{"formula": "bare Co(0001)", "case": "surface Co atom (bonded to 9 Co, and to Cl of the adsorbate; 0.1 Å above the adsorbate-free surface's top heavy atom; one of 4 alike) beside reacted WOCl4 (split into Cl3OW (on Co) and Cl (on Co)), coverage 1.19 per nm²", "xc": "r2SCAN+rVV10", "remark": "other products may be lower", "shortest Co–Co bond length [Å]": 2.41, "max. Co-Co bond distance [Å]": 2.54, "r(Co_surf–Cl_ads) [Å]": 2.31}